Simulation summary

Al3 Au1 in Cmcm, No. 63, spin polarisation off
functional: DFT-r2SCAN
formation energy: -0.3 eV/atom

Ag1 Sn3 Sr1 in I4mm, No. 107
functional: DFT-r2SCAN
formation energy: -0.3 eV/atom

CaHgSn in P63mc
functional: DFT-r2SCAN
formation energy: -0.6 eV/atom

B10 Bi1 Pb1 Sc6 in P3m1, No. 156
functional: r²SCAN+rVV10
formation energy: -0.8 eV/atom

Ag15Al16RhSe24S8 in P1
functional: r²SCANh
formation energy: -0.8 eV/atom

Eu4 Hf13 N21 in C2/m, No. 12
functional: DFT-PBEsol
formation energy: -1.7 eV/atom

ordered In0.25Ga0.75N in P-43m, No. 215
functional: DFT-r2SCAN
formation energy: -0.5 eV/atom

AcPdTl in Pnma
functional: DFT-r2SCAN
formation energy: -0.7 eV/atom

silver tellurate (Ag2TeO4) in Pbcn, No. 60
functional: DFT-r2SCAN
formation energy: -0.7 eV/atom

O8 Se1 Si4 in P1, No. 1
functional: DFT-r2SCAN
formation energy: -2.8 eV/atom

Br3 In1 Sn1 in Pnma, No. 62
functional: DFT-r2SCAN
formation energy: -0.8 eV/atom

Ga1 Ni3 Te2 in P6_3/mmc, No. 194
functional: DFT-r2SCAN
formation energy: -0.3 eV/atom

Nb3 Si4 Zr2 in P2_1/c, No. 14
functional: DFT-r2SCAN
formation energy: -0.9 eV/atom

half-Heusler ZrIrSb
functional: DFT-r2SCAN
formation energy: -1.1 eV/atom

Ba3 Bi1 O5 in C2/m, No. 12
functional: DFT-r2SCAN
formation energy: -2.3 eV/atom

Be6BN4 in R3m
functional: DFT-r2SCAN
formation energy: -1.0 eV/atom